| Crystal | Symmetry | System | Theory | Result |
|---|---|---|---|---|
| HgBe7Te8 | Cm | - | r2SCAN+rVV10 | computed E_gap 1.64 eV |
| cadmium pyroborate (Cd₂B₂O₅) | P-1, no. 2 | - | DFT-r2SCAN | G 33 GPa; elastic modulus 90 GPa |
| NiTeO3 | P63 | - | r2SCANh | ΔE_f -1.22 eV atom⁻¹ |
| AgSn₃Te₄ | Pm-3m, no. 221 | - | DFT-r2SCAN | G 22 GPa; elastic modulus 57 GPa |
| KZnGaP2 | I-4m2 | - | DFT-r2SCAN | computed E_gap 0.34 eV |
| HgZn6O7 | R3 | - | DFT-HSE06 | ΔE_f -1.32 eV atom⁻¹ |
| La₂Sc₂SnSiO | C2/m, no. 12 | (100) facet | RPBE | RPBE adsorption energy of N -1.14 eV |
| TiWB₃ | Cmcm, no. 63 | - | DFT-r2SCAN | computed E_gap 0.00 eV |